crystal & symmetry & system & functional & remark & result \\
\hline
rhombohedral aluminium fluoride & - & temperature: 300, mass of: Al, mass: 114.8 & Boltzmann equation in the hybrid HSE06, with Al's mass set to 114.8 & - & direction-averaged lattice thermal conductivity κ$_{lat}$ at 300 K from the HSE06 phonon BTE with one element's atomic mass altered 11.44 W/m-K; largest principal value of the HSE06 BTE lattice thermal conductivity tensor at 300 K after mass substitution on one element 13.14 W/m-K; smallest principal value of the HSE06 BTE lattice thermal conductivity tensor at 300 K with the mass of one element artificially altered 10.59 W/m-K; HSE06 BTE anisotropy factor of κ$_{lat}$ (max/min over directions) at T = 300 K with the mass of one atomic species changed 1.24; average isotopically pure lattice thermal conductivity at 300 K (BTE, HSE06, atomic mass of one element changed) 11.44 W/m-K; mean relative phonon linewidth at 300 K (BTE, HSE06, one element's mass changed) 1.75 % \\
BaSn$_2$O$_5$ & Pbam, orthorhombic & temperature: 300, mass of: O, mass: 32.3 & Boltzmann equation in the hybrid HSE06, with O's mass set to 32.3 & - & direction-averaged lattice thermal conductivity κ$_{lat}$ at 300 K from the HSE06 phonon BTE with one element's atomic mass altered 5.91 W/m-K; largest principal value of the HSE06 BTE lattice thermal conductivity tensor at 300 K after mass substitution on one element 6.75 W/m-K; smallest principal value of the HSE06 BTE lattice thermal conductivity tensor at 300 K with the mass of one element artificially altered 4.52 W/m-K; HSE06 BTE anisotropy factor of κ$_{lat}$ (max/min over directions) at T = 300 K with the mass of one atomic species changed 1.50; average isotopically pure lattice thermal conductivity at 300 K (BTE, HSE06, atomic mass of one element changed) 5.99 W/m-K; mean relative phonon linewidth at 300 K (BTE, HSE06, one element's mass changed) 1.28 % \\
Al$_2$Si$_2$O$_7$ & C2/c, monoclinic & temperature: 300, grain: 20, mass of: Al, mass: 69.7 & Boltzmann equation in the hybrid HSE06, with Al's mass set to 69.7 & - & direction-averaged lattice thermal conductivity κ$_{lat}$ at 300 K from the HSE06 phonon BTE with one element's atomic mass altered 19.95 W/m-K; average isotopically pure lattice thermal conductivity at 300 K (BTE, HSE06, atomic mass of one element changed) 19.98 W/m-K; mean relative phonon linewidth at 300 K (BTE, HSE06, one element's mass changed) 0.88 %; proportion of lattice thermal conductivity due to interband phonon tunnelling at 300 K (Boltzmann transport, HSE06, modified mass for one element) 1.96 %; HSE06-BTE ratio of four-phonon to total scattering for heat-conducting modes at T = 300 K, with the mass of one atomic species altered 6.8 %; Λ$_{50}$% of κ$_L$ accumulation (300 K, BTE, HSE06, one element's mass changed) 157.0 nm \\
Cu$_2$Mg(PO$_4$)$_2$ & P1, triclinic & temperature: 300, mass of: Mg, mass: 63.5 & Boltzmann equation in the hybrid HSE06, with Mg's mass set to 63.5 & without scattering by spins & direction-averaged lattice thermal conductivity κ$_{lat}$ at 300 K from the HSE06 phonon BTE with one element's atomic mass altered 6.16 W/m-K; largest principal value of the HSE06 BTE lattice thermal conductivity tensor at 300 K after mass substitution on one element 7.74 W/m-K; smallest principal value of the HSE06 BTE lattice thermal conductivity tensor at 300 K with the mass of one element artificially altered 4.26 W/m-K; HSE06 BTE anisotropy factor of κ$_{lat}$ (max/min over directions) at T = 300 K with the mass of one atomic species changed 1.82; average isotopically pure lattice thermal conductivity at 300 K (BTE, HSE06, atomic mass of one element changed) 6.22 W/m-K; κ$_L$ along a at 300 K (HSE06 BTE, one element's mass changed) 7.16 W/m-K \\
beta-tantalum oxynitride & P2$_1$/c, monoclinic & temperature: 300, mass of: Ta, mass: 92.9 & Boltzmann equation in the hybrid HSE06, with Ta's mass set to 92.9 & - & direction-averaged lattice thermal conductivity κ$_{lat}$ at 300 K from the HSE06 phonon BTE with one element's atomic mass altered 25.94 W/m-K; largest principal value of the HSE06 BTE lattice thermal conductivity tensor at 300 K after mass substitution on one element 26.95 W/m-K; smallest principal value of the HSE06 BTE lattice thermal conductivity tensor at 300 K with the mass of one element artificially altered 24.64 W/m-K; HSE06 BTE anisotropy factor of κ$_{lat}$ (max/min over directions) at T = 300 K with the mass of one atomic species changed 1.09; average isotopically pure lattice thermal conductivity at 300 K (BTE, HSE06, atomic mass of one element changed) 25.96 W/m-K; mean relative phonon linewidth at 300 K (BTE, HSE06, one element's mass changed) 0.87 % \\
perovskite barium tin oxide & - & temperature: 300, mass of: Ba, mass: 34.3 & Boltzmann equation in the hybrid HSE06, with Ba's mass set to 34.3 & - & direction-averaged lattice thermal conductivity κ$_{lat}$ at 300 K from the HSE06 phonon BTE with one element's atomic mass altered 10.71 W/m-K; largest principal value of the HSE06 BTE lattice thermal conductivity tensor at 300 K after mass substitution on one element 10.71 W/m-K; smallest principal value of the HSE06 BTE lattice thermal conductivity tensor at 300 K with the mass of one element artificially altered 10.71 W/m-K; HSE06 BTE anisotropy factor of κ$_{lat}$ (max/min over directions) at T = 300 K with the mass of one atomic species changed 1.00; average isotopically pure lattice thermal conductivity at 300 K (BTE, HSE06, atomic mass of one element changed) 10.88 W/m-K; mean relative phonon linewidth at 300 K (BTE, HSE06, one element's mass changed) 2.08 % \\
Mg$_3$CdO$_4$ & Pmn2$_1$, orthorhombic & temperature: 300, mass of: Cd, mass: 200.6 & Boltzmann equation in the hybrid HSE06, with Cd's mass set to 200.6 & - & direction-averaged lattice thermal conductivity κ$_{lat}$ at 300 K from the HSE06 phonon BTE with one element's atomic mass altered 20.97 W/m-K; largest principal value of the HSE06 BTE lattice thermal conductivity tensor at 300 K after mass substitution on one element 24.28 W/m-K; smallest principal value of the HSE06 BTE lattice thermal conductivity tensor at 300 K with the mass of one element artificially altered 18.58 W/m-K; HSE06 BTE anisotropy factor of κ$_{lat}$ (max/min over directions) at T = 300 K with the mass of one atomic species changed 1.31; average isotopically pure lattice thermal conductivity at 300 K (BTE, HSE06, atomic mass of one element changed) 22.20 W/m-K; mean relative phonon linewidth at 300 K (BTE, HSE06, one element's mass changed) 0.77 % \\
BaCu2O2 & I41/amd & temperature: 300, mass of: Cu, mass: 16.0 & Boltzmann equation in the hybrid HSE06, with Cu's mass set to 16 & - & direction-averaged lattice thermal conductivity κ$_{lat}$ at 300 K from the HSE06 phonon BTE with one element's atomic mass altered 3.29 W/m-K; largest principal value of the HSE06 BTE lattice thermal conductivity tensor at 300 K after mass substitution on one element 3.94 W/m-K; smallest principal value of the HSE06 BTE lattice thermal conductivity tensor at 300 K with the mass of one element artificially altered 2.00 W/m-K; HSE06 BTE anisotropy factor of κ$_{lat}$ (max/min over directions) at T = 300 K with the mass of one atomic species changed 1.97; average isotopically pure lattice thermal conductivity at 300 K (BTE, HSE06, atomic mass of one element changed) 3.33 W/m-K; mean relative phonon linewidth at 300 K (BTE, HSE06, one element's mass changed) 6.26 % \\
Mg$_2$HgTe$_3$ & Cc, monoclinic & temperature: 300, mass of: Hg, mass: 65.4 & Boltzmann equation in the hybrid HSE06, with Hg's mass set to 65.4 & - & direction-averaged lattice thermal conductivity κ$_{lat}$ at 300 K from the HSE06 phonon BTE with one element's atomic mass altered 4.22 W/m-K; largest principal value of the HSE06 BTE lattice thermal conductivity tensor at 300 K after mass substitution on one element 4.42 W/m-K; smallest principal value of the HSE06 BTE lattice thermal conductivity tensor at 300 K with the mass of one element artificially altered 3.99 W/m-K; HSE06 BTE anisotropy factor of κ$_{lat}$ (max/min over directions) at T = 300 K with the mass of one atomic species changed 1.11; average isotopically pure lattice thermal conductivity at 300 K (BTE, HSE06, atomic mass of one element changed) 4.27 W/m-K; mean relative phonon linewidth at 300 K (BTE, HSE06, one element's mass changed) 1.79 % \\
MgMnTe$_2$ & P$\bar{4}$m2, tetragonal & temperature: 300, mass of: Mg, mass: 112.4 & Boltzmann equation in the hybrid HSE06, with Mg's mass set to 112.4 & without scattering by spins & direction-averaged lattice thermal conductivity κ$_{lat}$ at 300 K from the HSE06 phonon BTE with one element's atomic mass altered 7.81 W/m-K; largest principal value of the HSE06 BTE lattice thermal conductivity tensor at 300 K after mass substitution on one element 8.12 W/m-K; smallest principal value of the HSE06 BTE lattice thermal conductivity tensor at 300 K with the mass of one element artificially altered 7.65 W/m-K; HSE06 BTE anisotropy factor of κ$_{lat}$ (max/min over directions) at T = 300 K with the mass of one atomic species changed 1.06; average isotopically pure lattice thermal conductivity at 300 K (BTE, HSE06, atomic mass of one element changed) 8.00 W/m-K; κ$_L$ along a at 300 K (HSE06 BTE, one element's mass changed) 7.65 W/m-K \\
HgCdSeS & R3m, rhombohedral & temperature: 300, mass of: Hg, mass: 112.4 & Boltzmann equation in the hybrid HSE06, with Hg's mass set to 112.4 & - & direction-averaged lattice thermal conductivity κ$_{lat}$ at 300 K from the HSE06 phonon BTE with one element's atomic mass altered 2.73 W/m-K; largest principal value of the HSE06 BTE lattice thermal conductivity tensor at 300 K after mass substitution on one element 2.82 W/m-K; smallest principal value of the HSE06 BTE lattice thermal conductivity tensor at 300 K with the mass of one element artificially altered 2.56 W/m-K; HSE06 BTE anisotropy factor of κ$_{lat}$ (max/min over directions) at T = 300 K with the mass of one atomic species changed 1.10; average isotopically pure lattice thermal conductivity at 300 K (BTE, HSE06, atomic mass of one element changed) 2.75 W/m-K; mean relative phonon linewidth at 300 K (BTE, HSE06, one element's mass changed) 4.25 % \\
MgCd2ZnTe4 & I-4 & temperature: 300, mass of: Mg, mass: 112.4 & Boltzmann equation in the hybrid HSE06, with Mg's mass set to 112.4 & - & direction-averaged lattice thermal conductivity κ$_{lat}$ at 300 K from the HSE06 phonon BTE with one element's atomic mass altered 5.48 W/m-K; largest principal value of the HSE06 BTE lattice thermal conductivity tensor at 300 K after mass substitution on one element 5.61 W/m-K; smallest principal value of the HSE06 BTE lattice thermal conductivity tensor at 300 K with the mass of one element artificially altered 5.21 W/m-K; HSE06 BTE anisotropy factor of κ$_{lat}$ (max/min over directions) at T = 300 K with the mass of one atomic species changed 1.08; average isotopically pure lattice thermal conductivity at 300 K (BTE, HSE06, atomic mass of one element changed) 5.57 W/m-K; mean relative phonon linewidth at 300 K (BTE, HSE06, one element's mass changed) 1.39 % \\
orthorhombic MgSiN2 & Pna21 & temperature: 300, mass of: Si, mass: 72.6 & Boltzmann equation in the hybrid HSE06, with Si's mass set to 72.6 & - & direction-averaged lattice thermal conductivity κ$_{lat}$ at 300 K from the HSE06 phonon BTE with one element's atomic mass altered 62.66 W/m-K; largest principal value of the HSE06 BTE lattice thermal conductivity tensor at 300 K after mass substitution on one element 65.78 W/m-K; smallest principal value of the HSE06 BTE lattice thermal conductivity tensor at 300 K with the mass of one element artificially altered 57.40 W/m-K; HSE06 BTE anisotropy factor of κ$_{lat}$ (max/min over directions) at T = 300 K with the mass of one atomic species changed 1.15; average isotopically pure lattice thermal conductivity at 300 K (BTE, HSE06, atomic mass of one element changed) 65.48 W/m-K; mean relative phonon linewidth at 300 K (BTE, HSE06, one element's mass changed) 0.49 % \\
double perovskite Sr$_2$LuBiO$_6$ & - & temperature: 300, mass of: Sr, mass: 150.4 & Boltzmann equation in the hybrid HSE06, with Sr's mass set to 150.4 & - & direction-averaged lattice thermal conductivity κ$_{lat}$ at 300 K from the HSE06 phonon BTE with one element's atomic mass altered 3.71 W/m-K; largest principal value of the HSE06 BTE lattice thermal conductivity tensor at 300 K after mass substitution on one element 3.87 W/m-K; smallest principal value of the HSE06 BTE lattice thermal conductivity tensor at 300 K with the mass of one element artificially altered 3.55 W/m-K; HSE06 BTE anisotropy factor of κ$_{lat}$ (max/min over directions) at T = 300 K with the mass of one atomic species changed 1.09; average isotopically pure lattice thermal conductivity at 300 K (BTE, HSE06, atomic mass of one element changed) 3.71 W/m-K; mean relative phonon linewidth at 300 K (BTE, HSE06, one element's mass changed) 3.08 % \\
HfSbTe & Immm, orthorhombic & temperature: 300, mass of: Te, mass: 19.0 & Boltzmann equation in the hybrid HSE06, with Te's mass set to 19 & without scattering by electrons; metallic, and in good metals electrons carry most of the heat; the lattice part leaves out scattering by electrons, so may be too high & direction-averaged lattice thermal conductivity κ$_{lat}$ at 300 K from the HSE06 phonon BTE with one element's atomic mass altered 14.22 W/m-K; largest principal value of the HSE06 BTE lattice thermal conductivity tensor at 300 K after mass substitution on one element 17.48 W/m-K; smallest principal value of the HSE06 BTE lattice thermal conductivity tensor at 300 K with the mass of one element artificially altered 10.07 W/m-K; HSE06 BTE anisotropy factor of κ$_{lat}$ (max/min over directions) at T = 300 K with the mass of one atomic species changed 1.74; average isotopically pure lattice thermal conductivity at 300 K (BTE, HSE06, atomic mass of one element changed) 14.63 W/m-K; κ$_L$ along a at 300 K (HSE06 BTE, one element's mass changed) 17.48 W/m-K \\
Mg$_2$GaPN$_4$ & Pmn2$_1$, orthorhombic & temperature: 300, mass of: P, mass: 74.9 & Boltzmann equation in the hybrid HSE06, with P's mass set to 74.9 & - & direction-averaged lattice thermal conductivity κ$_{lat}$ at 300 K from the HSE06 phonon BTE with one element's atomic mass altered 46.64 W/m-K; largest principal value of the HSE06 BTE lattice thermal conductivity tensor at 300 K after mass substitution on one element 53.85 W/m-K; smallest principal value of the HSE06 BTE lattice thermal conductivity tensor at 300 K with the mass of one element artificially altered 36.10 W/m-K; HSE06 BTE anisotropy factor of κ$_{lat}$ (max/min over directions) at T = 300 K with the mass of one atomic species changed 1.49; average isotopically pure lattice thermal conductivity at 300 K (BTE, HSE06, atomic mass of one element changed) 47.79 W/m-K; mean relative phonon linewidth at 300 K (BTE, HSE06, one element's mass changed) 0.62 % \\
stishovite (silicon dioxide) & P4$_2$/mnm, tetragonal & temperature: 300, grain: 20, mass of: Si, mass: 103.3 & Boltzmann equation in the hybrid HSE06, with Si's mass set to 103.3 & - & direction-averaged lattice thermal conductivity κ$_{lat}$ at 300 K from the HSE06 phonon BTE with one element's atomic mass altered 62.74 W/m-K; largest principal value of the HSE06 BTE lattice thermal conductivity tensor at 300 K after mass substitution on one element 86.81 W/m-K; smallest principal value of the HSE06 BTE lattice thermal conductivity tensor at 300 K with the mass of one element artificially altered 50.71 W/m-K; HSE06 BTE anisotropy factor of κ$_{lat}$ (max/min over directions) at T = 300 K with the mass of one atomic species changed 1.71; average isotopically pure lattice thermal conductivity at 300 K (BTE, HSE06, atomic mass of one element changed) 64.97 W/m-K; mean relative phonon linewidth at 300 K (BTE, HSE06, one element's mass changed) 0.62 % \\
Ti2V4O9 & P-3c1 & temperature: 300, mass of: Ti, mass: 178.5 & Boltzmann equation in the hybrid HSE06, with Ti's mass set to 178.5 & without scattering by spins & direction-averaged lattice thermal conductivity κ$_{lat}$ at 300 K from the HSE06 phonon BTE with one element's atomic mass altered 9.75 W/m-K; largest principal value of the HSE06 BTE lattice thermal conductivity tensor at 300 K after mass substitution on one element 10.04 W/m-K; smallest principal value of the HSE06 BTE lattice thermal conductivity tensor at 300 K with the mass of one element artificially altered 9.16 W/m-K; HSE06 BTE anisotropy factor of κ$_{lat}$ (max/min over directions) at T = 300 K with the mass of one atomic species changed 1.10; average isotopically pure lattice thermal conductivity at 300 K (BTE, HSE06, atomic mass of one element changed) 9.92 W/m-K; κ$_L$ along a at 300 K (HSE06 BTE, one element's mass changed) 10.04 W/m-K \\
SrCu$_2$O$_2$ & I4$_1$/amd, tetragonal & temperature: 300, mass of: Sr, mass: 137.3 & Boltzmann equation in the hybrid HSE06, with Sr's mass set to 137.3 & - & direction-averaged lattice thermal conductivity κ$_{lat}$ at 300 K from the HSE06 phonon BTE with one element's atomic mass altered 1.92 W/m-K; largest principal value of the HSE06 BTE lattice thermal conductivity tensor at 300 K after mass substitution on one element 1.94 W/m-K; smallest principal value of the HSE06 BTE lattice thermal conductivity tensor at 300 K with the mass of one element artificially altered 1.91 W/m-K; HSE06 BTE anisotropy factor of κ$_{lat}$ (max/min over directions) at T = 300 K with the mass of one atomic species changed 1.02; average isotopically pure lattice thermal conductivity at 300 K (BTE, HSE06, atomic mass of one element changed) 1.92 W/m-K; mean relative phonon linewidth at 300 K (BTE, HSE06, one element's mass changed) 7.58 % \\
SrB$_4$O$_7$ (strontium tetraborate) & Pmn2$_1$, orthorhombic & temperature: 300, grain: 20, mass of: Sr, mass: 16.0 & Boltzmann equation in the hybrid HSE06, with Sr's mass set to 16 & - & direction-averaged lattice thermal conductivity κ$_{lat}$ at 300 K from the HSE06 phonon BTE with one element's atomic mass altered 22.00 W/m-K; largest principal value of the HSE06 BTE lattice thermal conductivity tensor at 300 K after mass substitution on one element 24.98 W/m-K; smallest principal value of the HSE06 BTE lattice thermal conductivity tensor at 300 K with the mass of one element artificially altered 17.84 W/m-K; HSE06 BTE anisotropy factor of κ$_{lat}$ (max/min over directions) at T = 300 K with the mass of one atomic species changed 1.40; average isotopically pure lattice thermal conductivity at 300 K (BTE, HSE06, atomic mass of one element changed) 22.31 W/m-K; mean relative phonon linewidth at 300 K (BTE, HSE06, one element's mass changed) 0.61 % \\
karrooite (magnesium dititanate) & - & temperature: 300, mass of: Mg, mass: 112.4 & Boltzmann equation in the hybrid HSE06, with Mg's mass set to 112.4 & - & direction-averaged lattice thermal conductivity κ$_{lat}$ at 300 K from the HSE06 phonon BTE with one element's atomic mass altered 7.64 W/m-K; largest principal value of the HSE06 BTE lattice thermal conductivity tensor at 300 K after mass substitution on one element 8.46 W/m-K; smallest principal value of the HSE06 BTE lattice thermal conductivity tensor at 300 K with the mass of one element artificially altered 7.00 W/m-K; HSE06 BTE anisotropy factor of κ$_{lat}$ (max/min over directions) at T = 300 K with the mass of one atomic species changed 1.21; average isotopically pure lattice thermal conductivity at 300 K (BTE, HSE06, atomic mass of one element changed) 7.74 W/m-K; mean relative phonon linewidth at 300 K (BTE, HSE06, one element's mass changed) 3.04 % \\
rhombohedral zinc germanate & - & temperature: 300, mass of: Ge, mass: 220.0 & Boltzmann equation in the hybrid HSE06, with Ge's mass set to 220 & - & direction-averaged lattice thermal conductivity κ$_{lat}$ at 300 K from the HSE06 phonon BTE with one element's atomic mass altered 6.13 W/m-K; largest principal value of the HSE06 BTE lattice thermal conductivity tensor at 300 K after mass substitution on one element 8.87 W/m-K; smallest principal value of the HSE06 BTE lattice thermal conductivity tensor at 300 K with the mass of one element artificially altered 4.76 W/m-K; HSE06 BTE anisotropy factor of κ$_{lat}$ (max/min over directions) at T = 300 K with the mass of one atomic species changed 1.86; average isotopically pure lattice thermal conductivity at 300 K (BTE, HSE06, atomic mass of one element changed) 6.29 W/m-K; mean relative phonon linewidth at 300 K (BTE, HSE06, one element's mass changed) 1.20 % \\
Sc$_4$Ge$_3$ & I$\bar{4}$3d, cubic & temperature: 300, mass of: Ge, mass: 45.0 & Boltzmann equation in the hybrid HSE06, with Ge's mass set to 45 & without scattering by electrons; metallic, and in good metals electrons carry most of the heat; the lattice part leaves out scattering by electrons, so may be too high & direction-averaged lattice thermal conductivity κ$_{lat}$ at 300 K from the HSE06 phonon BTE with one element's atomic mass altered 6.85 W/m-K; largest principal value of the HSE06 BTE lattice thermal conductivity tensor at 300 K after mass substitution on one element 6.85 W/m-K; smallest principal value of the HSE06 BTE lattice thermal conductivity tensor at 300 K with the mass of one element artificially altered 6.85 W/m-K; HSE06 BTE anisotropy factor of κ$_{lat}$ (max/min over directions) at T = 300 K with the mass of one atomic species changed 1.00; average isotopically pure lattice thermal conductivity at 300 K (BTE, HSE06, atomic mass of one element changed) 7.05 W/m-K; κ$_L$ along a at 300 K (HSE06 BTE, one element's mass changed) 6.85 W/m-K \\
ScGaN$_2$ & Pmc2$_1$, orthorhombic & temperature: 300, mass of: Sc, mass: 300.0 & Boltzmann equation in the hybrid HSE06, with Sc's mass set to 300 & - & direction-averaged lattice thermal conductivity κ$_{lat}$ at 300 K from the HSE06 phonon BTE with one element's atomic mass altered 30.18 W/m-K; largest principal value of the HSE06 BTE lattice thermal conductivity tensor at 300 K after mass substitution on one element 40.40 W/m-K; smallest principal value of the HSE06 BTE lattice thermal conductivity tensor at 300 K with the mass of one element artificially altered 21.33 W/m-K; HSE06 BTE anisotropy factor of κ$_{lat}$ (max/min over directions) at T = 300 K with the mass of one atomic species changed 1.89; average isotopically pure lattice thermal conductivity at 300 K (BTE, HSE06, atomic mass of one element changed) 30.53 W/m-K; mean relative phonon linewidth at 300 K (BTE, HSE06, one element's mass changed) 0.60 % \\